Computed values

Calculations on CdZnSn2O6 (R3) (+1% biaxial strain in the (0001) plane) with DFT-PBEsol yield a strain energy per atom of 2.244 meV per atom and a ⟨σ∥⟩ (tension positive) of 3.150 GPa. With DFT-PBEsol, we obtain for orthorhombic Ge₃Si₅ (Amm2) (+2% biaxial strain in the (100) plane) a strain energy per atom of 9.648 meV per atom and a ⟨σ∥⟩ (tension positive) of 3.601 GPa. With MACE-MPA-0 (machine-learned potential), we obtain for monoclinic CuIn₂Al₃O₈ (Cm) (+1.6% biaxial strain in the (001) plane, other dimensions held) a strain energy per atom of 6.258 meV per atom and a ⟨σ∥⟩ (tension positive) of 5.319 GPa. Calculations on SnSi7 (P-43m) (+1.5% uniaxial strain along [110], other dimensions held) with DFT-PBEsol yield a strain energy per atom of 2.369 meV per atom and a uniaxial normal stress (compression negative) of 2.329 GPa. Calculations on Si2SnGe (P31m) (-1% biaxial strain in the (0001) plane) with DFT-PBEsol yield a strain energy per atom of 2.583 meV per atom and a ⟨σ∥⟩ (tension positive) of -1.765 GPa. With CHGNet 0.3.0 (machine-learned potential), we obtain for layered Li2MnO3 (C2/m) (-1.6% uniaxial strain along [010]) a strain energy per atom of 1.025 meV per atom and a uniaxial normal stress (compression negative) of -2.562 GPa. With GFN1-xTB (tight binding), we obtain for Ge5Si3 (P3m1) (+2.4% biaxial strain in the (0001) plane) a strain energy per atom of 12.38 meV per atom and a ⟨σ∥⟩ (tension positive) of 3.366 GPa. Calculations on cubic ReO3 (Pm-3m) (+1% uniaxial strain along [001]) with MACE-MPA-0 (machine-learned potential) yield a strain energy per atom of 2.397 meV per atom and a uniaxial normal stress (compression negative) of 5.562 GPa. With PET-OMAD-S (machine-learned potential), we obtain for monoclinic In₃NPAs (Cm) (+1.6% uniaxial strain along [001], other dimensions held) a strain energy per atom of 1.727 meV per atom and a uniaxial normal stress (compression negative) of 1.532 GPa. With DFT-r2SCAN, we obtain for CsSnBrI₂ perovskite (P4/mmm) (+0.75% biaxial strain in the (001) plane) a strain energy per atom of 0.650 meV per atom and a ⟨σ∥⟩ (tension positive) of 0.335 GPa. With PET-OMat-S (machine-learned potential), we obtain for tetragonal WTaGeSi₃ (P4mm) (+4.5% shear strain between [100] and [001]) a strain energy per atom of 14.67 meV per atom and a τ_shear of 7.130 GPa. Calculations on rhombohedral InAlO₃ (R32) (+1% biaxial strain in the (0001) plane, other dimensions held) with MACE-MPA-0 (machine-learned potential) yield a strain energy per atom of 3.227 meV per atom and a ⟨σ∥⟩ (tension positive) of 4.656 GPa.